DFT results

compound & symmetry & functional & result \\
\hline
monoclinic Na2BiScO4 & P2/m, no. 10 & r2SCAN & volume per atom 13.3 Å³/atom \\
monoclinic Na2Cd2TeO6 & C2/m, no. 12 & r2SCAN & mean Bader basin volume V_Bader of Na 8.6 Å^3; mean Bader basin volume V_Bader of Cd 14.9 Å^3; mean Bader basin volume V_Bader of Te 8.7 Å^3; mean Bader basin volume V_Bader of O 15.6 Å^3 \\
orthorhombic La3Pd4Zn4 & Immm, no. 71 & r2SCAN & ρ × λ (worst axis) 26.2 ×10⁻¹⁶ Ω m² \\
monoclinic Li2BaGeSeS3 & Cm, no. 8 & r2SCAN & average electron effective mass 0.46 m_0 \\
Nb2PdGa & P4/mmm & r2SCAN & 4p orbital population per Ga atom (occupied states) 2.3; centre of gravity of the occupied Ga 4p states with respect to the Fermi energy -3.06 eV \\
Mg2FeSbO6 & P21/m & HSE06 & theoretical smallest direct gap 3.81 eV; theoretical band gap in the presence of spin-orbit coupling 3.80 eV \\
monoclinic K2MgHf2Te6 & C2/m, no. 12 & r²SCAN+rVV10 & volume per atom 33.9 Å³/atom \\
monoclinic Ag2MnV2Te6 & C2/m, no. 12 & r²SCAN+rVV10 & magnetization 0.30 T; DOS spin polarization at EF 64 % \\
BaHg2O2Cl2 & P4/mbm & r2SCAN & volume per atom 22.0 Å³/atom \\
trigonal Cs2CuVCl6 & P-3m1, no. 164 & r²SCAN+U+rVV10 & magnetic moment at the Cu site -0.10 μ_B; magnetic moment at the V site 1.82 μ_B \\
Ba2PdZn3 & Fmmm & r2SCAN & zz component of the Pd electric-field-gradient tensor in its principal axis system 6.90 ×10²¹ V/m²; (Vxx − Vyy)/Vzz at the Pd site 0.31; unsigned quadrupole coupling constant (QCC) of Pd 110 MHz; frequency of the uppermost Pd NQR line 32.4 MHz \\
Sc2Pt3Al9 & C2/c & r2SCAN & zz component of the Sc electric-field-gradient tensor in its principal axis system -0.90 ×10²¹ V/m²; (Vxx − Vyy)/Vzz at the Sc site 0.29; unsigned quadrupole coupling constant (QCC) of Sc 4.76 MHz; frequency of the uppermost Sc NQR line 1.01 MHz \\